DFT results

formula  space group  case  method  result
(100) In5P2As3 surface  C2  14.2 Å slab  PBEsol  E_vac − E_VBM 4.76 eV
(001) Pt8PdAl2 surface  C2/m  11.9 Å slab  HSE06  DOS within ~0.2 eV of E_F 0.561 states/eV per atom